| crystal | space group | system | method | remark | result |
|---|---|---|---|---|---|
| bare RuAl(110) | - | ordered monolayer of the phosphonic acid C6H6F9O3P (R-PO(OH)2 → RPO3H* + ½ H2, R = 1H,1H,2H,2H-perfluorohexyl), 2.28 molecules per nm², 2 per cell | BEEF-vdW on rev-vdW-DF2 geometries | this kind of calculation missed its lab check; r2SCAN+rVV10's magnetism here may be an artefact; such changes were mostly too negative | Φ_coated − Φ_uncoated -0.09 eV |
| amorphous SiO2 with 1.4 free OH per nm² | - | ligand transfer O* + CF4 → O-CF3* + F*, which hands F to a top Si atom (originally bonded to 4 O), 1.45 nm² cell | rev-vdW-DF2//r2SCAN+rVV10 | not checked against measurements; a lower path may exist; one patch of a glass that a learned potential made; the site is in a strained three-membered ring; the surface is metastable, as it has a lower form | activation barrier relative to the adsorbed state 2.93 eV; energy of the transition state relative to the isolated reactants 2.72 eV; reverse activation energy 3.67 eV; overall barrier (largest rise from any state to a later one) 2.93 eV |
| Ga₂O₃ in the amorphous state | - | H atom (neighbours Ga at 1.60 Å (which has 3 O), Ga at 1.74 Å (4 O); nearest O at 2.27 and 2.65 Å) at an O vacancy holding two H (charge +2; as one H on metal and a hydroxyl; the missing O was bonded to 3 Ga; nearest metals Ga at 1.8 Å, Ga at 1.9 Å, Ga at 2.3 Å, Ga at 3.0 Å and Ga at 3.7 Å) | r2SCAN | such values missed their lab check, which had only other elements; a learned potential made the glass | ²H NMR quadrupolar coupling parameter C_Q 0.098 MHz; quadrupolar asymmetry parameter ηQ 0.23 |
| otherwise H-terminated Si(110) | - | band of the bend of SiH bonded to three Si (4 modes per cell) beside the reacting site before the step PH3(g) → PH2* + H* (at two bonded surface atoms (bare Ge and bare Ge)), in-plane cell area of 1.3 nm² | rev-vdW-DF2 | not checked against measurements | integrated IR absorption intensity per cell, polarised along the surface normal 1.6 km/mol |
| AlN(0001), with three F for every four top Al atoms | - | C atom (bonded to 2 H, O and C) of intact adsorbed EtOH, coverage 1.00 per nm² | r2SCAN+rVV10 | the slab has an unscreened polarization field; a bond of the surface opens | shortest C-H bond distance 1.08 Å; longest C-H bond distance 1.09 Å; d(C–O) 1.48 Å; bonded C–C distance 1.50 Å; z − z(top heavy atom of the adsorbate-free surface) 1.4 Å |
| Ir | Fm3̄m | In solute substituting for Ir at the 60° dislocation with Burgers vector 1/2⟨110⟩, b = 1/2⟨110⟩, ξ ∥ ⟨110⟩, (111) glide plane, defect repeated periodically every 8.1 Å along the line | PBEsol | - | lowest-energy site to core center distance 3.6 Å |
| amorphous Ga-Zn oxide (Ga:Zn = 1:1) | - | Ga atom (bonded to 4 O; 3.91 Å from the defect) at an O vacancy holding one H (charge +1; as H on metal; the missing O was bonded to 2 Ga and 1 Zn; nearest metals Ga at 1.8 Å, Zn at 2.0 Å, Ga at 3.1 Å, Ga at 3.5 Å and Zn at 3.6 Å) | r2SCAN | not checked against measurements; a learned potential made the glass; without the cell's charged background, about 0.2 eV higher per unit of positive charge; with the core hole its sign may differ | initial-state Ga 1s core-level shift (CLS) from the mean Ga binding energy in the defect-free film 0.13 eV; initial-state chemical shift of the Ga 1s XPS binding energy from the same atom's defect-free value 0.09 eV |
| bare Al(111) | - | C atom (in C12H10Co2O6; bonded to 3 H and C; one of 3 alike) of reacted dicobalt hexacarbonyl tert-butylacetylene (rearranged), coverage 0.91 per nm² | PBEsol ΔSCF on r2SCAN+rVV10 geometries | not checked against measurements; other products may be lower; the hole is probably overscreened in this small cell; a charge-transfer final state, so the main line may lie higher | core-level C 1s binding-energy shift (relative to C bonded to 3 H and C in gaseous CCTBA, after adding the adsorbate-free surface's work function) -1.25 eV |
| zinc blende SiGe | - | vanadium-on-silicon substitution, an ordered alloy, charge -1, spin 1, about Td symmetry, nucleus: V with 4 Ge at 2.47 Å, part of the defect and with the most spin | PBEsol on HSE06 geometries | not checked against measurements | ⁵¹V nuclear quadrupole coupling constant (NQCC) 0.00 MHz |
| HfSiO₄ | I4₁/amd | gold in an interstitial position, at the chemical-potential limit giving the lowest formation energy, Δμ(Au) = 0 eV (elemental reference) | r2SCAN with HSE06 band edges | a lower state may be missing; not checked against measurements | energy of formation for net charge +2 with the electron chemical potential at the VBM 1.85 eV; energy of formation for net charge +1 with the electron chemical potential at the VBM 3.54 eV; energy of formation for net charge 0 with the electron chemical potential at the VBM 8.24 eV; energy of formation for net charge -1 with the electron chemical potential at the VBM 12.26 eV; defect formation enthalpy with the Fermi energy at midgap 7.16 eV |
| one Nb atom on a free-standing 1H-MoTe₂ sheet with an isolated Mo vacancy | - | - | rev-vdW-DF2 on r2SCAN+rVV10 geometries | not checked against measurements; leaving the opening costs more | out-of-plane migration barrier through the layer, starting at the deepest site 7.20 eV |
| intermetallic Sc₂Al | P6₃/mmc | aluminum atoms randomly occupying scandium lattice sites, 9% of Sc sites, equivalent to 5.9 per 100 total lattice sites | LDA on PBEsol geometries | - | N(EF) 1.0 states/(eV atom) |
| zinc blende SiC | - | tungsten-on-silicon substitution, spin magnetic moments of 0 and 1 μB in charge states +2 and +1, respectively | HSE06 | such energies were too low in their lab check | vertical PL energy, conduction band electron captured by the defect at q = +2 0.80 eV; optical ionization energy (vertical) for electron detrapping from charge +1 1.45 eV; classical (Franck-Condon) emission energy for radiative hole capture at charge +1 0.78 eV; vertical hole photoionization energy of the defect in charge state +2 1.43 eV |
| amorphous GaZnO_x (Ga/Zn = 5/1) | - | H atom (of a hydroxyl; nearest O at 0.981 and 2.06 Å; its O has Ga at 1.84 Å (which has 4 O), Zn at 2.08 Å (4 O)) at interstitial H (charge +1; as a hydroxyl; nearest metals Ga at 2.4 Å, Zn at 2.5 Å, Ga at 3.0 Å, Ga at 3.1 Å and Ga at 3.2 Å) | LAK on r2SCAN geometries | such values missed their lab check, which had only other elements; a learned potential made the glass | ²H NMR quadrupolar coupling parameter C_Q 0.250 MHz; quadrupolar asymmetry parameter ηQ 0.05 |
| the aqueous oxidation of the Si-Si bond of SiF3-SiH2CH3 (a cluster model of carbon-doped silicon) by H2O2 | - | 3 further explicit waters, etchant at 1 mol/L, multistep oxidation | PBE0-D3(BJ)/SMD//B3LYP-D4 | this method missed its lab check; the change with temperature is unreliable | log10(k_Eyring/s⁻¹) per bond at 80 °C with 1 mol/L etchant 2.7 |
| galena (PbS) | - | selenium-on-sulfur substitution, atoms exchanged with reservoirs of the pure elements | HSE06 | not checked against measurements | defect formation enthalpy with the Fermi energy at midgap 0.00 eV; most stable charge state with the Fermi level at midgap 0.00 e; energy of formation for net charge 0 with the electron chemical potential at the VBM 0.00 eV |